Within PBEsol, WP (space group I41md) is found to have a compression modulus of 261 GPa.
wurtzite InP was studied in PBEsol, where its compression modulus equals 67 GPa. In the lab, InP (cubic, F-43m) shows a bulk modulus of 71 GPa.